With r2SCAN+D3(BJ), we obtain for TiWS3Se [P3m1] a density of 5.900 g/cm³, a mean distance to the nearest neighbour of 2.437 Å, a lattice constant a of 3.278 Å, a lattice constant c of 12.30 Å and a mean distance from the Ti site to its 6 nearest neighbours of 2.419 Å.
With PBEsol, we obtain for NiCo2Fe [Pmmm] a density of 9.098 g/cm³, a mean distance to the nearest neighbour of 2.458 Å, a lattice constant a of 2.464 Å, a lattice constant b of 3.472 Å, a lattice constant c of 4.959 Å and a mean distance from the Ni site to its 12 nearest neighbours of 2.462 Å.
Calculations on Al3P2As [P3m1] with PBEsol yield a density of 2.836 g/cm³, a mean distance to the nearest neighbour of 2.382 Å, a lattice constant a of 3.917 Å, a lattice constant c of 9.597 Å and a mean distance from the Al site to its 4 nearest neighbours of 2.399 Å.
In the lab, WSi2 (I4/mmm) shows a density of 9.8 g/cm³. With r2SCAN, we obtain for tungsten disilicide [P6/mmm] a density of 9.657 g/cm³, a mean distance to the nearest neighbour of 2.514 Å, a lattice constant a of 4.299 Å, a lattice constant c of 2.578 Å and a shortest distance from W to another atom of 2.578 Å.
Calculations on CdAu2Rh4Li [Pmmm] with LDA yield a density of 13.14 g/cm³, a mean distance to the nearest neighbour of 2.655 Å, a lattice constant a of 2.726 Å, a lattice constant b of 5.393 Å, a lattice constant c of 7.952 Å and a mean distance from the Rh site to its 12 nearest neighbours of 2.745 Å.
With PBE, we obtain for Al3As2Sb [C222] a density of 3.804 g/cm³, a mean distance to the nearest neighbour of 2.528 Å, a lattice constant a of 5.901 Å, a lattice constant b of 17.67 Å and a lattice constant c of 5.903 Å.
With rev-vdW-DF2, we obtain for ZrSi3C2Ge2 [P3m1] a density of 4.600 g/cm³, a mean distance to the nearest neighbour of 2.088 Å, a lattice constant a of 3.167 Å, a lattice constant c of 14.33 Å and a mean distance from the Zr site to its first shell of neighbours of 2.403 Å.
Calculations on ScGaO3 [R32] (R32 order with 12% unlike pairs) with PBEsol yield a density of 5.070 g/cm³, a mean distance to the nearest neighbour of 1.979 Å, a lattice constant a of 5.170 Å and a lattice constant c of 27.62 Å.
Calculations on TiNiGeV [Pmn21] with r2SCAN yield a density of 6.986 g/cm³, a mean distance to the nearest neighbour of 2.495 Å, a lattice constant a of 4.149 Å, a lattice constant b of 5.153 Å, a lattice constant c of 5.117 Å and a mean distance from the V site to its 9 nearest neighbours of 2.589 Å.
With PBE, we obtain for Zr2VIr3Si3 [Amm2] a density of 10.65 g/cm³, a mean distance to the nearest neighbour of 2.523 Å, a lattice constant a of 3.927 Å, a lattice constant b of 10.89 Å, a lattice constant c of 6.519 Å and a mean distance from the Ir site to its 12 nearest neighbours of 2.794 Å.
With r2SCAN+D3(BJ), we obtain for ScIn2Bi2As [P-6m2] a density of 6.068 g/cm³, a mean distance to the nearest neighbour of 2.737 Å, a lattice constant a of 4.658 Å, a lattice constant c of 11.18 Å and a mean distance from the Bi site to its 4 nearest neighbours of 3.064 Å.
With r2SCAN+D3(BJ), we obtain for InB5N6 [P3m1] a density of 3.301 g/cm³, a mean distance to the nearest neighbour of 1.615 Å, a lattice constant a of 2.540 Å, a lattice constant c of 22.77 Å and a mean distance from the In site to its 3 nearest neighbours of 2.359 Å.
Calculations on silane [Cmcm] with PBEsol yield a density of 1.567 g/cm³, a mean distance to the nearest neighbour of 1.057 Å, a lattice constant a of 3.716 Å, a lattice constant b of 9.305 Å, a lattice constant c of 3.938 Å and a mean distance from the Si site to its 3 nearest neighbours of 2.097 Å.
With r2SCAN, we obtain for In2O2Te [I4/mmm] a density of 7.284 g/cm³, a mean distance to the nearest neighbour of 2.422 Å, a lattice constant a of 3.863 Å, a lattice constant c of 11.89 Å and a mean distance from the In site to its 4 nearest neighbours of 2.189 Å.
With PBE+D3(BJ), we obtain for ReTaS2Se2 [P-6m2] a density of 8.447 g/cm³, a mean distance to the nearest neighbour of 2.490 Å, a lattice constant a of 3.332 Å, a lattice constant c of 12.05 Å and a mean distance from the Ta site to its 6 nearest neighbours of 2.576 Å.
Calculations on beta-AuTi3 ((001)-plane biaxial strain: +1%) with r2SCAN yield a density of 8.478 g/cm³, a mean distance to the nearest neighbour of 2.621 Å, a shortest distance from Ti to its first shell of neighbours of 2.527 Å, a longest distance from Ti to its first shell of neighbours of 3.140 Å and a strain normal to the (001) plane of -0.650 %.
Measurements on NiAl (Pm-3m) find a density of 5.9 g/cm³ (B2) and a = 2.887 Å (B2). With PBE, we obtain for B2 NiAl [Pm-3m] a density of 5.877 g/cm³, a mean distance to the nearest neighbour of 2.505 Å, a lattice constant a of 2.893 Å and a mean distance from the Al site to its 8 nearest neighbours of 2.505 Å.
With PBEsol, we obtain for Hf2PbBaO6 [Pmm2] a density of 9.323 g/cm³, a lattice constant a of 4.139 Å and a lattice constant c of 4.152 Å.
Calculations on Hf2BiLiO6 [I-42m] with PBEsol yield a density of 8.676 g/cm³, a mean distance to the nearest neighbour of 2.139 Å, a lattice constant a of 5.596 Å, a lattice constant c of 8.177 Å and a mean distance from the Li site to its 8 nearest neighbours of 2.676 Å.
Calculations on PbZrCa2O6 [P4/mmm] with LDA yield a density of 5.677 g/cm³, a mean distance to the nearest neighbour of 2.209 Å, a lattice constant a of 5.801 Å, a lattice constant c of 4.125 Å and a mean distance from the Ca site to its 12 nearest neighbours of 2.906 Å.
Calculations on HfSnS4 [P-3m1] with PBE+D3(BJ) yield a density of 5.344 g/cm³, a mean distance to the nearest neighbour of 2.558 Å, a lattice constant a of 3.632 Å, a lattice constant c of 11.57 Å and a mean distance from the S site to its 3 nearest neighbours of 2.558 Å.
With PBEsol, we obtain for Al2CuB6 [C2/m] a density of 3.999 g/cm³, a mean distance to the nearest neighbour of 1.933 Å, a lattice constant a of 8.266 Å, a lattice constant b of 3.005 Å, a lattice constant c of 6.139 Å and a β of the conventional cell of 96.75 °.
With PBE, we obtain for Ga4P2AsSb [Cm] a density of 4.717 g/cm³, a mean distance to the nearest neighbour of 2.431 Å, a lattice constant a of 13.44 Å, a lattice constant b of 4.060 Å, a lattice constant c of 7.043 Å and a β of the conventional cell of 100.0 °.
With PBEsol, we obtain for CoVO4 [Cmmm] a density of 5.358 g/cm³, a mean distance to the nearest neighbour of 1.860 Å, a lattice constant a of 6.160 Å, a lattice constant b of 6.236 Å, a lattice constant c of 2.805 Å and a mean distance from the Co site to its 6 nearest neighbours of 1.855 Å.
Calculations on Ga4TeSe2S [P3m1] (ordering with P3m1 symmetry, 12% of pairs unlike) with PBE+D3(BJ) yield a density of 4.938 g/cm³, a mean distance to the nearest neighbour of 2.473 Å, a lattice constant a of 3.819 Å and a lattice constant c of 31.77 Å.
In the lab, MgSe (rock salt, Fm-3m) shows a density of 4.2 g/cm³. Calculations on zinc blende magnesium selenide with LDA yield a density of 3.388 g/cm³, a mean distance to the nearest neighbour of 2.543 Å, a lattice constant a of 5.872 Å and a mean distance from the Mg site to its 4 nearest neighbours of 2.543 Å.
With PBE, we obtain for full-Heusler AlFe2Nb a density of 7.456 g/cm³, a mean distance to the nearest neighbour of 2.559 Å, a lattice constant a of 5.909 Å and a mean distance from the Nb site to its 8 nearest neighbours of 2.559 Å.
With PBEsol, we obtain for LiPd4AuAl2 [R-3m] a density of 10.04 g/cm³, a mean distance to the nearest neighbour of 2.551 Å, a lattice constant a of 4.275 Å, a lattice constant c of 21.43 Å and a mean distance from the Au site to its 14 nearest neighbours of 2.861 Å.
Calculations on SnTaS4 [P-3m1] with PBE+D3(BJ) yield a density of 5.789 g/cm³, a mean distance to the nearest neighbour of 2.518 Å, a lattice constant a of 3.502 Å, a lattice constant c of 11.55 Å and a mean distance from the Ta site to its 6 nearest neighbours of 2.498 Å.
Calculations on SnHgCe [P63mc] with PBEsol yield a density of 10.14 g/cm³, a mean distance to the nearest neighbour of 3.009 Å, a lattice constant a of 4.974 Å, a lattice constant c of 7.024 Å and a mean distance from the Hg site to its 7 nearest neighbours of 3.096 Å.
When Hg2Sr (P6/mmm) is measured, a = 4.929, c = 3.869 Å (AlB2 type). With r2SCAN, we obtain for Hg2Sr [P6/mmm] a density of 9.366 g/cm³, a mean distance to the nearest neighbour of 3.104 Å, a lattice constant a of 5.021 Å, a lattice constant c of 3.969 Å and a mean distance from the Hg site to its 3 nearest neighbours of 2.899 Å.
Calculations on Hf2CoPd3Si4 [C222] with PBE yield a density of 9.221 g/cm³, a mean distance to the nearest neighbour of 2.447 Å, a lattice constant a of 5.497 Å, a lattice constant b of 10.11 Å, a lattice constant c of 5.493 Å and a mean distance from the Pd site to its 4 nearest neighbours of 2.416 Å.